| crystal | symmetry | functional | B_0 [GPa] |
|---|---|---|---|
| Cu2NiAl3 | P4/mmm | PET-OMat-S (machine-learned potential) | 132 |